Relaxed structures from a DFT study of these cases:
- Sn on In's site with added F near the interface of amorphous HfO2 on amorphous In2O3
- Sn on In's site near the interface of amorphous HfO2 on amorphous In2O3

They can include metastable forms and reference structures, such as a clean host or a free molecule. Learned potentials proposed many of the starting structures, and made any amorphous part.

A periodic cell (FHf40In51O158Sn, charge +2), relaxed in r2SCAN:
251
Lattice="11 0 0 0 11 0 0 0 26.2338" pbc="T T T"
O 10.882 9.506 0.017
Hf 7.718 8.157 0.215
Hf 5.574 5.494 0.31
O 9.521 7.162 0.265
O 5.833 9.48 0.263
O 10.976 4.591 0.439
O 3.885 6.461 0.527
In 9.83 0.247 0.618
O 1.072 0.844 0.566
In 1.801 5.709 0.585
O 7.73 0.889 0.741
O 2.724 3.695 0.989
O 2.79 9.691 1.115
In 5.73 0.355 1.389
In 0.774 2.912 1.399
In 4.308 8.302 1.403
O 3.788 1.288 1.593
O 6.512 7.197 1.641
O 8.669 9.354 1.672
O 9.92 1.993 1.879
In 10.732 8.346 1.892
In 7.939 2.851 2.028
O 5.585 4.611 2.083
O 1.52 7.271 2.084
In 2.138 0.162 2.451
O 6.107 2.028 2.646
In 4.197 3.08 2.694
O 1.041 4.774 2.904
O 8.245 4.673 3.116
O 0.211 10.2 3.088
O 5.629 10.173 3.231
O 1.387 1.964 3.286
In 7.482 9.172 3.328
In 6.479 5.948 3.424
O 4.276 7.497 3.389
In 10.168 5.337 3.59
O 10.025 7.45 3.715
In 2.377 6.445 3.782
In 10.319 1.41 3.898
O 8.277 1.935 4.07
O 3.518 4.518 4.182
O 7.148 7.566 4.507
O 2.704 10.558 4.5
In 6.355 0.942 4.551
O 4.353 1.997 4.648
In 1.589 3.606 4.658
O 10.44 3.422 4.754
In 4.255 9.046 4.838
In 0.827 9.59 5.045
O 7.884 10.386 4.968
O 2.274 8.041 5.289
In 8.3 3.604 5.396
O 6.405 4.999 5.371
O 1.304 5.584 5.581
In 8.974 7.535 5.606
O 10.747 0.478 5.7
O 9.24 5.502 5.684
In 4.796 3.708 5.815
In 3.221 0.873 6.123
O 6.718 2.41 6.183
O 5.132 10.696 6.156
O 1.862 2.571 6.453
O 10.375 8.892 6.466
In 9.025 10.578 6.647
O 4.663 7.915 6.653
In 10.786 4.927 6.996
In 6.071 6.332 7.024
In 2.641 6.708 6.989
O 7.594 7.879 7.167
O 4.231 5.2 7.276
O 9.686 3.099 7.447
In 0.354 1.592 7.533
O 4.24 2.331 7.471
O 1.915 10.886 7.588
In 6.048 1.371 7.827
In 5.79 9.345 7.814
O 7.458 10.779 8.1
O 1.587 5.005 8.163
O 10.149 6.463 8.296
O 10.17 0.08 8.401
In 2.97 3.577 8.542
O 1.705 7.693 8.549
In 0.361 9.233 8.549
O 7.301 5.186 8.578
In 8.348 7.142 9.019
O 4.763 10.94 8.982
O 6.057 7.726 9.166
In 8.704 3.504 9.312
O 1.522 2.138 9.385
In 2.68 0.288 9.563
O 6.655 2.416 9.555
In 0.739 6.072 9.736
O 9.533 8.841 9.722
O 10.42 4.388 10.045
In 8.711 10.831 9.992
In 6.001 4.532 10.095
O 4.051 4.062 10.245
O 1.317 9.965 10.405
O 9.313 1.831 10.626
F 3.865 8.247 10.57
In 5.614 0.837 10.779
O 6.699 9.975 10.856
O 2.933 7.121 11.037
In 0.344 2.864 11.093
Sn 6.033 8.048 11.129
O 7.905 7.218 11.196
O 3.639 0.98 11.312
O 7.698 4.29 11.335
O 1.653 4.836 11.518
O 0.323 7.161 11.468
O 5.572 6.094 11.598
In 9.6 8.281 11.861
In 3.65 5.237 12.04
In 1.741 8.705 11.962
O 8.982 10.304 12.088
In 8.266 2.602 12.41
O 6.691 1.222 12.463
O 1.044 1.704 12.759
O 10.185 3.701 12.863
In 7.64 5.761 12.851
In 3.113 2.102 12.965
In 0.173 5.53 12.967
O 4.485 3.613 13.14
O 5.824 8.639 13.051
In 7.109 10.32 13.25
O 9.41 6.793 13.445
O 0.132 9.026 13.353
O 3.11 8.998 13.479
In 10.19 10.836 13.701
O 9.24 1.628 14.021
O 3.87 6.067 14.082
O 7.234 3.575 14.191
O 1.524 4.063 14.228
O 6.503 6.086 14.543
O 3.685 0.949 14.571
Hf 0.153 2.677 14.564
Hf 4.513 8.037 14.698
O 8.767 9.401 14.656
O 0.717 6.464 14.79
In 2.249 10.41 14.788
Hf 5.364 4.284 14.865
O 6.891 0.372 15.14
O 0.528 0.567 15.137
Hf 10.416 7.99 15.212
Hf 2.382 5.511 15.524
Hf 7.952 2.238 15.633
O 9.69 3.632 15.671
O 6.21 8.478 15.696
O 1.187 8.865 15.723
O 3.563 3.862 15.916
O 3.857 9.731 16.048
Hf 4.917 0.619 16.21
O 5.894 2.613 16.238
O 9.125 6.515 16.233
O 3.369 7.194 16.284
Hf 7.096 6.862 16.473
Hf 8.051 10.072 16.527
O 9.16 0.813 16.567
O 0.926 2.48 16.571
O 5.688 5.346 16.728
O 9.967 9.229 16.907
Hf 9.368 4.745 17.297
Hf 0.115 0.838 17.42
O 1.751 5.079 17.382
Hf 2.299 8.553 17.371
O 8.032 3.225 17.495
O 6.247 10.75 17.49
O 3.634 1.163 17.61
Hf 2.57 3.145 17.666
O 7.682 8.379 17.734
O 1.46 10.411 17.905
Hf 6.247 3.994 18.048
O 0.693 7.487 18.086
O 7.633 5.627 18.262
O 4.405 3.43 18.558
O 10.607 4.482 18.774
O 8.504 10.352 18.806
O 1.49 1.704 18.944
Hf 10.017 8.633 18.893
O 10.068 1.597 19.028
Hf 6.567 9.68 19.144
O 3.176 9.068 19.181
Hf 2.918 0.166 19.395
Hf 1.215 5.849 19.36
O 5.809 7.859 19.394
O 2.131 3.916 19.639
O 3.145 6.303 19.562
O 9.022 7.253 19.89
O 4.958 10.735 19.916
Hf 0.228 2.962 20.142
O 6.117 4.489 20.097
Hf 7.126 6.426 20.236
O 10.52 9.967 20.285
Hf 8.94 0.61 20.424
Hf 4.088 3.675 20.535
Hf 4.015 7.694 20.524
O 7.202 1.814 20.58
O 0.457 7.492 20.581
O 3.657 1.712 20.786
O 7.197 10.252 21.052
O 0.286 4.948 21.168
O 1.938 10.76 21.214
O 9.579 2.504 21.338
O 8.435 5.149 21.271
Hf 5.63 0.788 21.546
O 5.464 6.675 21.523
Hf 7.454 3.502 21.83
Hf 9.89 6.554 21.839
Hf 0.856 9.121 21.76
O 1.09 2.492 21.986
O 3.198 4.74 21.977
O 7.799 7.597 21.999
O 2.761 8.076 22.048
O 5.373 2.859 22.148
O 9.312 0.147 22.375
O 10.008 8.544 22.64
O 4.256 10.934 22.729
Hf 2.478 1.084 22.824
Hf 8.048 9.576 22.89
Hf 1.318 4.468 23.015
O 6.463 4.8 23.184
O 0.658 6.491 23.175
Hf 10.233 1.802 23.285
Hf 6.485 6.818 23.392
O 6.782 0.337 23.504
O 8.212 2.791 23.511
Hf 4.442 4.412 23.612
O 6.164 8.849 23.638
O 0.814 0.607 23.81
O 3 2.837 23.811
O 1.155 9.05 23.838
O 9.224 6.291 23.891
O 10.759 3.675 24.006
O 4.566 6.445 23.99
Hf 2.623 7.32 24.021
O 2.495 5.239 24.502
Hf 5.03 10.316 24.536
Hf 10.472 7.885 24.688
O 8.587 9.032 24.804
O 3.143 0.448 24.863
O 3.526 8.925 24.921
O 9.361 1.134 25.016
Hf 7.436 1.787 25.099
In 9.409 4.766 25.335
O 6.904 6.567 25.419
O 4.993 3.887 25.498
O 5.493 1.136 25.582
O 1.268 7.36 25.607
Hf 1.789 10.113 25.563
In 3.556 2.256 25.874
O 7.846 3.611 26.189

A periodic cell (FHf40In51O158Sn, charge +1, net moment 1 μB), relaxed in HSE06:
251
Lattice="11 0 0 0 11 0 0 0 26.2338" pbc="T T T"
O 10.873 9.508 0.03
Hf 7.705 8.154 0.235
Hf 5.451 5.571 0.272
O 9.503 7.204 0.325
O 5.793 9.501 0.269
O 10.955 4.555 0.374
In 9.828 0.248 0.634
O 1.045 0.865 0.565
O 3.772 6.527 0.559
O 7.724 0.862 0.739
In 1.718 5.708 0.663
O 2.682 3.698 0.989
O 2.743 9.718 1.126
In 5.711 0.388 1.381
In 0.732 2.913 1.388
In 4.271 8.356 1.42
O 3.762 1.313 1.591
O 6.411 7.236 1.624
O 8.618 9.362 1.702
O 9.889 1.988 1.893
In 10.675 8.377 1.923
In 7.923 2.862 1.993
O 5.525 4.686 2.053
O 1.425 7.264 2.13
In 2.095 0.194 2.453
O 6.082 2.083 2.607
In 4.177 3.13 2.657
O 0.926 4.766 2.864
O 8.213 4.698 3.104
O 0.183 10.214 3.077
O 5.617 10.252 3.222
O 1.318 1.991 3.284
In 6.472 6.002 3.381
O 4.191 7.616 3.413
In 7.451 9.254 3.367
In 10.123 5.416 3.613
In 2.339 6.514 3.805
O 9.971 7.501 3.759
In 10.267 1.498 3.931
O 8.229 2.003 4.044
O 3.434 4.575 4.124
In 6.296 1.009 4.548
O 7.136 7.61 4.488
O 2.63 10.626 4.524
O 4.318 2.079 4.617
In 1.535 3.653 4.618
O 10.38 3.49 4.823
In 4.176 9.124 4.879
In 0.753 9.649 5.036
O 7.837 10.482 4.973
In 8.175 3.706 5.29
O 6.316 5.082 5.329
O 2.204 8.104 5.311
O 1.227 5.638 5.529
O 10.696 0.538 5.702
O 9.142 5.554 5.654
In 8.904 7.586 5.677
In 4.709 3.802 5.768
In 3.196 0.953 6.139
O 5.041 10.758 6.115
O 6.679 2.489 6.154
O 1.82 2.61 6.396
O 10.302 8.969 6.453
O 4.614 8.03 6.704
In 8.976 10.657 6.655
In 10.704 4.952 6.923
In 5.99 6.412 7.008
In 2.562 6.781 6.982
O 4.132 5.325 7.166
O 7.478 7.95 7.216
O 4.217 2.49 7.428
In 0.337 1.68 7.542
O 9.714 3.179 7.583
O 1.895 10.982 7.648
In 5.7 9.513 7.847
In 6.053 1.564 7.875
O 7.404 10.9 8.045
O 1.499 5.067 8.121
O 9.949 6.428 8.251
O 10.136 0.188 8.384
In 2.931 3.684 8.545
O 1.611 7.764 8.519
O 7.177 5.352 8.59
In 0.401 9.413 8.56
O 4.731 0.202 8.934
In 8.214 7.295 9.094
O 5.944 8.065 9.344
O 1.49 2.24 9.356
In 8.768 3.649 9.418
O 6.65 2.518 9.621
In 0.568 6.19 9.597
In 2.678 0.407 9.65
O 9.599 8.927 9.656
In 8.749 10.94 9.999
O 4.049 4.332 10.115
In 6.033 4.561 10.138
O 10.432 4.539 10.244
O 1.336 10.045 10.438
O 9.376 1.917 10.661
In 5.463 0.966 10.845
O 6.849 10.373 10.821
In 0.404 2.916 11.122
F 4.187 9.762 11.063
O 7.952 7.422 11.173
Sn 5.35 8.031 11.208
O 3.545 1.449 11.283
O 7.776 4.317 11.349
O 3.467 7.282 11.276
O 0.527 7.161 11.405
O 1.722 4.578 11.703
O 5.716 6.049 11.654
In 9.769 8.302 11.765
In 2.038 8.667 11.823
In 3.651 5.315 11.996
O 9.098 10.288 12.061
O 6.823 1.062 12.393
In 8.335 2.635 12.463
In 7.663 6.003 12.681
O 0.939 1.573 12.753
In 0.207 5.517 12.869
O 10.245 3.68 12.951
In 2.988 2.301 13.132
O 4.523 3.672 13.097
O 5.867 8.616 13.052
O 0.263 9.05 13.28
In 7.289 10.169 13.269
In 10.54 10.987 13.335
O 9.538 6.823 13.352
O 3.132 9.002 13.566
O 9.278 1.523 14.021
O 7.169 3.292 14.161
O 4.003 6.042 14.164
O 1.675 3.807 14.292
O 6.793 5.883 14.535
O 3.671 0.961 14.579
Hf 0.122 2.628 14.629
O 0.795 6.357 14.706
O 8.765 9.245 14.658
Hf 5.448 4.247 14.809
Hf 4.476 8.041 14.76
In 2.264 10.386 14.829
O 6.914 0.284 15.117
Hf 10.471 7.975 15.105
O 0.542 0.523 15.157
Hf 2.45 5.447 15.513
Hf 7.966 2.135 15.649
O 9.657 3.57 15.681
O 6.213 8.348 15.7
O 1.218 8.789 15.725
O 3.646 3.824 15.941
O 3.873 9.709 16.089
Hf 4.936 0.59 16.196
O 9.239 6.465 16.242
O 5.927 2.541 16.287
O 3.351 7.157 16.317
Hf 7.184 6.781 16.413
Hf 8.102 9.999 16.483
O 9.169 0.748 16.599
O 0.889 2.441 16.635
O 5.748 5.312 16.68
O 10.021 9.219 16.889
Hf 9.393 4.692 17.309
Hf 0.121 0.754 17.416
O 1.782 5.03 17.366
Hf 2.28 8.495 17.404
O 8.044 3.18 17.509
O 6.271 10.666 17.451
O 3.656 1.126 17.611
Hf 2.595 3.094 17.653
O 7.758 8.317 17.73
O 1.511 10.368 17.898
Hf 6.256 3.953 18.011
O 0.69 7.446 18.143
O 7.66 5.582 18.244
O 4.423 3.391 18.567
O 10.633 4.424 18.784
Hf 9.955 8.573 18.843
O 8.506 10.298 18.817
O 10.1 1.518 19.042
O 1.52 1.64 18.958
Hf 6.579 9.633 19.114
O 3.191 9.013 19.211
Hf 2.936 0.117 19.389
Hf 1.226 5.792 19.373
O 5.834 7.815 19.43
O 2.15 3.861 19.631
O 3.153 6.259 19.583
O 9.04 7.172 19.906
O 4.987 10.706 19.895
Hf 0.256 2.894 20.134
O 6.143 4.441 20.086
Hf 7.141 6.371 20.237
O 10.521 9.867 20.262
Hf 8.958 0.547 20.425
Hf 4.109 3.623 20.532
O 7.226 1.759 20.605
O 0.486 7.395 20.645
Hf 4.026 7.64 20.551
O 3.675 1.658 20.797
O 7.2 10.202 21.049
O 0.303 4.877 21.174
O 1.948 10.698 21.223
O 9.611 2.426 21.338
O 8.437 5.1 21.299
Hf 5.646 0.734 21.533
O 5.474 6.614 21.554
Hf 7.453 3.454 21.836
Hf 0.853 9.055 21.759
Hf 9.905 6.5 21.851
O 1.112 2.429 21.986
O 3.218 4.686 21.972
O 7.805 7.548 22.012
O 5.39 2.814 22.139
O 2.775 8.013 22.084
O 9.333 0.073 22.37
O 10.01 8.482 22.656
O 4.273 10.897 22.73
Hf 2.501 1.038 22.811
Hf 8.043 9.521 22.886
Hf 1.335 4.418 23.005
O 6.468 4.747 23.208
O 0.642 6.42 23.202
Hf 10.252 1.729 23.274
Hf 6.506 6.768 23.412
O 6.792 0.28 23.51
O 8.235 2.738 23.506
Hf 4.441 4.376 23.619
O 6.157 8.801 23.645
O 0.842 0.546 23.814
O 3.01 2.797 23.811
O 9.211 6.241 23.926
O 1.138 8.985 23.858
O 10.778 3.597 23.981
O 4.599 6.395 24.087
Hf 2.609 7.277 24.062
O 2.516 5.202 24.465
Hf 5.026 10.281 24.546
Hf 10.453 7.841 24.715
O 8.568 8.982 24.805
O 3.155 0.432 24.869
O 3.498 8.914 24.935
O 9.374 1.068 25.007
Hf 7.45 1.721 25.087
In 9.407 4.647 25.258
O 4.957 3.89 25.527
O 6.898 6.55 25.451
Hf 1.765 10.121 25.545
O 5.492 1.126 25.568
O 1.234 7.296 25.622
In 3.54 2.252 25.874
O 7.89 3.524 26.16

A periodic cell (FHf40In51O158Sn), relaxed in HSE06:
251
Lattice="11 0 0 0 11 0 0 0 26.2338" pbc="T T T"
O 10.876 9.502 0.031
Hf 7.714 8.13 0.249
Hf 5.524 5.536 0.341
O 9.515 7.182 0.311
O 5.793 9.473 0.285
O 10.99 4.545 0.392
In 9.839 0.243 0.637
O 1.052 0.861 0.569
In 1.763 5.698 0.634
O 3.832 6.486 0.55
O 7.743 0.842 0.736
O 2.712 3.684 0.996
O 2.748 9.72 1.111
In 5.737 0.364 1.398
In 0.759 2.907 1.409
In 4.25 8.333 1.404
O 3.789 1.299 1.608
O 6.471 7.169 1.64
O 8.633 9.331 1.715
O 9.901 1.974 1.91
In 10.7 8.349 1.926
In 7.949 2.876 2.036
O 5.574 4.641 2.111
O 1.473 7.26 2.101
In 2.11 0.179 2.457
O 6.124 2.046 2.623
In 4.208 3.099 2.693
O 0.997 4.775 2.886
O 8.302 4.751 2.959
O 0.205 10.191 3.073
O 5.646 10.241 3.245
O 1.351 1.979 3.284
In 6.592 5.93 3.427
O 4.178 7.628 3.387
In 7.469 9.235 3.384
In 10.159 5.365 3.625
In 2.349 6.495 3.804
O 10.047 7.469 3.778
In 10.287 1.489 3.941
O 8.255 2.059 4.109
O 3.486 4.549 4.152
O 7.193 7.583 4.491
O 2.647 10.614 4.524
In 6.335 1.002 4.578
O 4.365 2.057 4.646
In 1.584 3.637 4.641
O 10.443 3.467 4.79
In 4.191 9.108 4.871
In 0.77 9.622 5.036
O 7.875 10.486 4.973
O 2.216 8.087 5.313
O 6.417 5.033 5.394
In 8.306 3.599 5.555
O 1.288 5.614 5.563
O 10.698 0.501 5.697
O 9.214 5.512 5.67
In 8.954 7.541 5.68
In 4.779 3.78 5.799
O 5.059 10.715 6.142
In 3.221 0.922 6.15
O 6.698 2.412 6.227
O 1.827 2.561 6.401
O 10.336 8.94 6.465
O 4.63 7.983 6.653
In 8.982 10.599 6.681
In 10.774 4.965 6.982
In 2.619 6.775 7.002
In 6.011 6.393 7.103
O 4.175 5.283 7.19
O 7.548 7.922 7.218
O 4.222 2.443 7.448
O 9.658 3.156 7.447
In 0.346 1.616 7.53
O 1.906 10.947 7.651
In 6.034 1.505 7.944
In 5.702 9.434 7.871
O 1.566 5.043 8.139
O 7.402 10.829 8.098
O 10.076 6.469 8.268
O 10.123 0.151 8.393
In 2.968 3.644 8.577
O 7.257 5.297 8.587
O 1.675 7.737 8.565
In 0.399 9.348 8.578
O 4.743 0.122 8.962
In 8.29 7.211 9.078
O 5.835 7.805 9.189
O 1.485 2.215 9.348
In 8.722 3.51 9.36
O 6.767 2.546 9.553
In 2.663 0.393 9.652
In 0.671 6.108 9.677
O 9.595 8.89 9.664
O 10.421 4.426 10.048
In 8.63 10.824 10.001
O 4.092 4.315 10.127
In 6.078 4.544 10.156
O 1.314 10.036 10.445
O 9.348 1.821 10.66
O 6.716 9.907 10.846
In 5.445 0.597 10.961
In 0.355 2.911 11.096
Sn 5.558 8.077 11.149
F 4.097 9.765 11.088
O 7.945 7.371 11.151
O 3.585 1.423 11.253
O 3.591 7.325 11.27
O 7.812 4.299 11.36
O 0.533 7.186 11.423
O 1.685 4.702 11.551
O 5.765 6.045 11.661
In 9.755 8.292 11.772
In 2.106 8.65 11.773
In 3.678 5.366 11.959
O 9.062 10.284 12.044
O 6.753 1.098 12.424
In 8.245 2.576 12.425
O 0.959 1.597 12.718
In 7.683 5.947 12.7
O 10.249 3.695 12.894
In 0.24 5.523 12.905
In 3.027 2.288 13.078
O 4.491 3.719 13.1
O 5.831 8.601 13.108
In 7.243 10.195 13.221
In 10.535 0.024 13.265
O 9.536 6.812 13.349
O 0.205 9.072 13.296
O 3.084 9.007 13.573
O 9.276 1.555 13.991
O 7.178 3.382 14.171
O 1.654 3.876 14.219
O 3.997 6.063 14.169
O 3.663 0.978 14.562
Hf 0.12 2.656 14.588
O 6.774 5.942 14.551
O 0.783 6.398 14.726
Hf 4.481 8.06 14.726
O 8.703 9.238 14.662
Hf 5.432 4.291 14.805
In 2.241 10.409 14.814
O 6.902 0.321 15.126
O 0.523 0.552 15.114
Hf 10.45 8.023 15.088
Hf 2.441 5.481 15.511
Hf 7.951 2.172 15.618
O 9.676 3.604 15.659
O 1.195 8.823 15.725
O 6.166 8.375 15.773
O 3.618 3.845 15.931
O 3.852 9.743 16.074
Hf 4.927 0.605 16.182
O 9.23 6.499 16.246
O 5.913 2.572 16.275
O 3.328 7.181 16.315
Hf 7.165 6.812 16.418
Hf 8.084 10.039 16.466
O 9.157 0.789 16.58
O 0.902 2.455 16.599
O 5.727 5.337 16.686
O 10.021 9.293 16.873
Hf 9.395 4.721 17.286
Hf 0.107 0.778 17.387
O 1.764 5.052 17.364
Hf 2.264 8.522 17.388
O 8.041 3.214 17.475
O 6.252 10.688 17.454
O 3.66 1.151 17.611
Hf 2.586 3.12 17.644
O 7.797 8.35 17.74
O 1.504 10.405 17.885
Hf 6.25 3.972 17.999
O 0.667 7.479 18.144
O 7.652 5.602 18.24
O 4.414 3.42 18.563
O 10.623 4.441 18.777
Hf 9.915 8.6 18.808
O 8.491 10.345 18.812
O 1.515 1.672 18.944
O 10.1 1.532 19.035
Hf 6.575 9.658 19.111
O 3.184 9.043 19.193
Hf 2.93 0.144 19.374
Hf 1.213 5.816 19.368
O 5.839 7.833 19.401
O 2.145 3.887 19.631
O 3.14 6.288 19.574
O 9.042 7.188 19.907
O 4.98 10.715 19.906
Hf 0.253 2.913 20.127
O 6.143 4.449 20.082
Hf 7.144 6.384 20.226
O 10.503 9.87 20.25
Hf 8.962 0.562 20.426
Hf 4.106 3.639 20.53
Hf 4.024 7.671 20.524
O 7.226 1.771 20.611
O 0.493 7.398 20.657
O 3.674 1.676 20.793
O 7.201 10.213 21.053
O 0.293 4.885 21.175
O 1.936 10.723 21.214
O 9.615 2.436 21.337
O 8.434 5.111 21.295
Hf 5.647 0.746 21.538
O 5.475 6.64 21.519
Hf 0.845 9.072 21.743
Hf 7.446 3.47 21.84
Hf 9.905 6.51 21.849
O 1.113 2.446 21.987
O 3.213 4.693 21.975
O 7.805 7.554 22.021
O 5.387 2.825 22.142
O 2.776 8.05 22.059
O 9.339 0.082 22.374
O 10.011 8.49 22.654
O 4.272 10.914 22.737
Hf 2.5 1.054 22.81
Hf 8.047 9.529 22.892
Hf 1.333 4.426 23.005
O 6.456 4.769 23.198
O 0.666 6.433 23.189
Hf 10.251 1.746 23.275
Hf 6.468 6.792 23.395
O 6.794 0.291 23.519
O 8.229 2.742 23.505
Hf 4.434 4.39 23.63
O 6.151 8.822 23.635
O 0.845 0.565 23.817
O 3.017 2.804 23.819
O 1.136 9.002 23.845
O 9.25 6.238 23.931
O 10.777 3.611 23.988
O 4.558 6.427 24
Hf 2.602 7.29 24.03
O 2.511 5.207 24.479
Hf 5.026 10.29 24.551
Hf 10.46 7.847 24.712
O 8.566 8.976 24.808
O 3.16 0.442 24.875
O 3.496 8.92 24.924
O 9.386 1.083 25.012
Hf 7.461 1.73 25.102
In 9.427 4.667 25.295
O 6.877 6.557 25.431
O 4.981 3.901 25.53
Hf 1.766 10.127 25.54
O 5.504 1.121 25.588
O 1.247 7.303 25.613
In 3.566 2.251 25.887
O 7.896 3.532 26.173

A periodic cell (FHf40In51O158Sn, charge +2), relaxed in HSE06:
251
Lattice="11 0 0 0 11 0 0 0 26.2338" pbc="T T T"
O 10.87 9.524 0.031
Hf 5.405 5.612 0.199
Hf 7.703 8.178 0.226
O 9.496 7.232 0.332
O 5.791 9.546 0.273
O 10.922 4.55 0.36
O 3.719 6.556 0.54
In 9.811 0.259 0.644
O 1.031 0.882 0.572
O 7.712 0.882 0.742
In 1.682 5.696 0.675
O 2.655 3.708 0.99
O 2.717 9.734 1.144
In 5.694 0.428 1.376
In 0.701 2.916 1.387
In 4.26 8.382 1.38
O 3.746 1.339 1.593
O 6.357 7.298 1.585
O 8.612 9.396 1.696
O 9.869 1.993 1.918
In 10.672 8.408 1.915
In 7.914 2.897 1.967
O 5.493 4.732 1.997
O 1.382 7.244 2.142
In 2.081 0.222 2.461
O 6.073 2.13 2.592
In 4.172 3.177 2.63
O 0.873 4.734 2.849
O 8.187 4.755 3.102
O 0.196 10.21 3.093
O 1.277 1.999 3.31
In 6.399 6.078 3.316
In 7.434 9.328 3.349
O 5.598 10.317 3.25
O 4.204 7.654 3.397
In 10.114 5.457 3.595
O 9.919 7.526 3.722
In 2.362 6.557 3.788
In 10.231 1.544 3.972
O 8.207 2.076 4.035
O 3.406 4.632 4.1
In 6.293 1.083 4.546
O 7.068 7.675 4.462
O 2.646 10.671 4.538
O 4.308 2.152 4.6
In 1.531 3.672 4.598
In 4.198 9.193 4.847
O 10.354 3.547 4.904
O 7.861 10.544 4.958
In 0.769 9.696 5.057
In 8.096 3.827 5.202
O 6.266 5.165 5.255
O 2.216 8.136 5.288
O 1.195 5.67 5.504
In 8.869 7.661 5.588
O 10.678 0.557 5.723
O 9.12 5.63 5.696
In 4.688 3.874 5.755
In 3.215 1.012 6.136
O 6.68 2.586 6.144
O 5.074 10.866 6.127
O 1.82 2.646 6.397
O 10.309 8.968 6.456
O 4.614 8.167 6.702
In 8.954 10.648 6.678
In 10.702 4.898 6.856
In 5.969 6.564 6.867
In 2.521 6.79 6.927
O 4.111 5.419 7.127
O 7.521 8.097 7.165
O 4.237 2.559 7.399
In 0.369 1.673 7.56
O 1.907 10.973 7.631
O 9.849 3.193 7.747
In 6.092 1.65 7.872
In 5.671 9.649 7.862
O 1.49 5.066 8.112
O 7.415 10.972 8.1
O 10.134 0.206 8.391
O 7.012 5.6 8.442
O 1.495 7.749 8.429
In 2.922 3.682 8.535
In 0.393 9.463 8.532
O 9.751 5.999 8.55
O 4.732 0.35 8.98
In 8.15 7.387 9.057
O 1.548 2.194 9.37
O 6.017 8.263 9.377
In 9.117 3.971 9.53
O 6.604 2.649 9.617
In 0.588 6.221 9.572
O 9.598 8.926 9.624
In 2.71 0.327 9.67
In 8.787 0.029 10.015
In 6.096 4.678 9.983
O 4.145 4.101 10.143
O 1.295 10.014 10.413
O 10.77 4.578 10.605
O 9.468 1.989 10.69
In 5.269 1.592 10.821
O 6.832 0.104 10.94
F 4.013 9.645 10.886
O 7.99 7.417 11.149
Sn 5.241 7.998 11.139
In 0.535 2.721 11.204
O 3.411 7.162 11.218
O 7.88 4.379 11.255
O 3.4 1.344 11.429
O 0.587 7.112 11.412
O 5.732 6.042 11.568
In 9.806 8.272 11.735
In 2.035 8.647 11.802
O 1.941 4.218 12.007
In 3.745 5.217 11.993
O 9.003 10.224 12.048
O 6.878 0.92 12.19
In 8.428 2.681 12.46
In 7.683 6.031 12.649
In 0.239 5.415 12.792
O 0.887 1.443 12.877
O 5.829 8.632 12.918
O 4.643 3.539 13.049
O 10.267 3.617 13.056
In 2.911 2.382 13.23
O 0.277 9.013 13.249
O 9.572 6.791 13.33
In 7.275 10.053 13.359
O 3.139 8.978 13.522
In 10.41 10.859 13.478
O 9.224 1.454 14.036
O 7.173 3.144 14.111
O 4.014 5.97 14.121
O 1.638 3.712 14.475
O 6.815 5.764 14.471
O 3.639 0.95 14.607
Hf 0.087 2.535 14.697
O 0.833 6.296 14.651
Hf 4.446 7.987 14.721
O 8.864 9.267 14.656
Hf 5.487 4.154 14.79
In 2.245 10.368 14.776
O 6.901 0.206 15.097
Hf 10.502 7.87 15.11
O 0.507 0.441 15.255
Hf 2.468 5.385 15.509
O 6.255 8.278 15.462
Hf 7.958 2.058 15.677
O 9.604 3.478 15.723
O 1.222 8.759 15.715
O 3.686 3.771 15.926
O 3.869 9.658 16.07
Hf 4.92 0.55 16.198
O 9.214 6.378 16.202
O 5.931 2.489 16.261
O 3.384 7.111 16.289
Hf 7.177 6.733 16.359
Hf 8.123 9.919 16.523
O 9.171 0.671 16.63
O 5.77 5.266 16.643
O 0.863 2.401 16.701
O 9.957 8.986 16.941
Hf 9.362 4.638 17.329
O 1.833 4.981 17.371
Hf 2.342 8.486 17.376
Hf 0.123 0.719 17.468
O 6.303 10.694 17.456
O 3.619 1.054 17.605
O 8.016 3.119 17.551
O 7.485 8.283 17.646
Hf 2.605 3.034 17.652
Hf 6.251 3.93 18.017
O 1.429 10.266 17.993
O 0.797 7.38 18.116
O 7.656 5.556 18.239
O 4.435 3.318 18.565
O 10.647 4.408 18.771
O 8.554 10.17 18.831
O 10.076 1.511 19.049
O 1.518 1.585 18.991
Hf 10.167 8.544 18.955
Hf 6.581 9.609 19.11
O 3.226 8.964 19.21
Hf 1.274 5.746 19.347
Hf 2.937 0.073 19.425
O 5.825 7.818 19.523
O 2.157 3.813 19.618
O 3.202 6.182 19.623
O 9.047 7.202 19.864
O 4.989 10.704 19.887
Hf 0.252 2.875 20.134
O 6.136 4.444 20.073
Hf 7.149 6.37 20.227
O 10.568 9.921 20.346
Hf 8.954 0.517 20.43
Hf 4.113 3.617 20.524
O 7.231 1.754 20.604
O 0.472 7.452 20.584
Hf 4.033 7.594 20.592
O 3.677 1.645 20.807
O 7.203 10.205 21.042
O 0.323 4.894 21.15
O 9.611 2.421 21.338
O 8.446 5.106 21.29
O 1.991 10.663 21.257
Hf 5.644 0.734 21.52
O 5.48 6.562 21.598
Hf 7.468 3.448 21.829
Hf 9.906 6.513 21.842
Hf 0.882 9.053 21.814
O 1.113 2.426 21.985
O 3.219 4.672 21.967
O 7.816 7.551 21.991
O 5.397 2.821 22.126
O 2.777 7.981 22.123
O 9.308 0.086 22.385
O 10.015 8.489 22.663
O 4.284 10.899 22.736
Hf 2.515 1.046 22.817
Hf 8.034 9.526 22.887
Hf 1.336 4.429 22.988
O 6.497 4.726 23.229
O 0.627 6.434 23.179
Hf 10.255 1.729 23.274
Hf 6.556 6.747 23.418
O 6.793 0.27 23.518
O 8.244 2.733 23.501
Hf 4.456 4.372 23.601
O 6.164 8.782 23.658
O 0.847 0.536 23.807
O 3.018 2.801 23.809
O 9.183 6.253 23.909
O 1.149 8.978 23.893
O 10.776 3.608 23.96
Hf 2.624 7.275 24.113
O 4.648 6.37 24.166
O 2.521 5.207 24.442
Hf 5.036 10.289 24.547
Hf 10.444 7.847 24.721
O 8.572 8.999 24.804
O 3.157 0.439 24.871
O 9.381 1.081 25.017
O 3.505 8.918 24.972
Hf 7.449 1.722 25.081
In 9.391 4.642 25.226
O 4.94 3.891 25.518
O 6.932 6.548 25.461
O 5.487 1.146 25.558
O 1.206 7.266 25.624
Hf 1.76 10.148 25.555
In 3.529 2.268 25.869
O 7.885 3.527 26.144
